Simulation summary

Q: What does PET-OMAD-S (machine-learned potential) give for ordered Ge$_{0.25}$Si$_{0.75}$ (Fmm2, no. 42)?
A: The volume is 21.8 A^3/atom.

Q: What does r²SCAN give for PbLi$_{2}$Rb$_{2}$O$_{4}$ (C2/m, no. 12)?
A: The length of lattice vector a is 12.33 Å, the unit cell dimension b is 3.431 Å, the lattice constant c is 6.503 Å, the mass density is 5.827 g/cc, the average nearest-neighbour interatomic distance is 2.199 Å and the angle between the a and c axes of the conventional cell is 109.2 deg.

Q: What does optB88-vdW give for Zn$_{2}$LaCaAs$_{2}$ (P$\bar{3}$m1, no. 164)?
A: The volume is 22.9 A^3/atom.

Task: estimate the HSEsol result for In$_{2}$TlCs$_{3}$O$_{6}$ (C2/m, no. 12) (remark: doubtful: it includes the strain energy of another functional's geometry).
Answer: formation energy referenced to the R$\bar{3}$m phases of CsTlO$_{2}$ and CsInO$_{2}$ 0.902 meV atom⁻¹

Task: estimate the PBEsol+DMFT result for CuLu$_{2}$O$_{4}$ (Cmce, no. 64).
Answer: max. long-lived d moment (PM state) 0.795 Bohr magnetons and largest instantaneous d-shell magnetic moment 0.920 Bohr magnetons

Task: estimate the r2SCAN-L result for NiCo$_{2}$Al (P4/mmm, no. 123).
Answer: net spin moment 0.74 μB per atom

Q: What does MS-B86bl give for CuPdV$_{3}$ (I4mm, no. 107)?
A: The formation enthalpy is -0.14 eV per atom.

Q: What does r2SCAN-L give for Ba$_{3}$SSe$_{2}$ (Immm, no. 71) (remark: doubtful)?
A: The electron band mass is 0.45 m_0.